First-principles data

tetragonal VPd2Au (P4/mmm)
functional: GGA-PBEsol
cell volume per atom: 14.7 Å³/atom